HISS run on orthorhombic MoS3 in Imma finished: volume = 19 Å³/atom